First-principles data

Mn2Co2SiGe (P-6m2)
functional: LDA
remark: doubtful: it includes the strain energy of another functional's geometry
formation energy: -0.30 eV per atom

pyrite-type PbO2
functional: PBEsol+D3(BJ)
remark: doubtful: it includes the strain energy of another functional's geometry
formation energy: -0.88 eV per atom
experiment: PbO2 (tetragonal, P42/mnm): formation enthalpy -277.4 kJ/mol (298 K)

ZrGeO4 (I41/a, #88)
functional: LAK
remark: doubtful: it includes the strain energy of another functional's geometry
formation energy: -2.85 eV per atom

Ge5Se6 (C2/m, #12)
functional: mBEEF
remark: doubtful: it includes the strain energy of another functional's geometry
formation energy: -0.07 eV per atom

NbRuCo (P63/mmc)
functional: r2SCAN
formation energy: -0.18 eV per atom

Sn3SiO8 (Immm)
functional: HSE06
remark: doubtful: it includes the strain energy of another functional's geometry
formation energy: -1.90 eV per atom

Ho2SbO2 (I4/mmm, #139)
functional: r2SCAN
formation energy: -2.82 eV per atom

RuNb2Si2 (P4/mbm, #127)
functional: PET-MAD-S 1.6 (machine-learned potential)
formation energy: -0.63 eV per atom

V4Ni3CuO14 (P1, #1)
functional: r2SCAN
formation energy: -2.01 eV per atom

NiIr4Y5 (P4/mmm, #123)
functional: SevenNet-0 (machine-learned potential)
formation energy: -0.72 eV per atom

AgGaTe2 (I-42d)
functional: HSE06
formation energy: -0.40 eV per atom
experiment: formation enthalpy -119.6 kJ/mol, or -0.3099 eV/atom (298 K, EMF)

Mg2CdO3 (P2/m)
functional: SevenNet-l3i5+D3(BJ) (machine-learned potential)
formation energy: -2.15 eV per atom

Ga3Y (R-3m, #166)
functional: vdW-DF3-opt2
remark: doubtful: it includes the strain energy of another functional's geometry
formation energy: -0.57 eV per atom

Rh4Zr3Mg (R-3m, #166)
functional: r2SCAN
formation energy: -0.83 eV per atom

Nb4VMo3Cr16 (P-43m)
functional: r2SCAN
remark: doubtful: the reference from which the result counts may be unsound
formation energy: 0.23 eV per atom

PtTeSe4 (P-1), sheet, 1 layer
functional: rVV10
formation energy: 0.00 eV per atom

AlTaTi2C2 (P-3m1, #164)
functional: PET-OMat-S (machine-learned potential)
formation energy: -0.76 eV per atom

In2CuAg2Au3 (Cm, #8)
functional: PBEsol
formation energy: 0.04 eV per atom

RuFe2B3 (R32, #155)
functional: HSE06
formation energy: 0.18 eV per atom

AlIn2Sr2 (C2/m, #12)
functional: r²SCAN+rVV10
formation energy: -0.50 eV per atom

AuTa4C3 (P63/mmc, #194)
functional: r2SCAN
formation energy: -0.64 eV per atom

LaK3Br6 (R-3, #148)
functional: r2SCAN
formation energy: -2.21 eV per atom

ReUB4 (Cmmm, #65)
functional: MS1
remark: doubtful: it includes the strain energy of another functional's geometry
formation energy: -0.42 eV per atom

SnAgNb4C2 (P-6m2, #187)
functional: HSE06
remark: doubtful: it includes the strain energy of another functional's geometry
formation energy: -0.43 eV per atom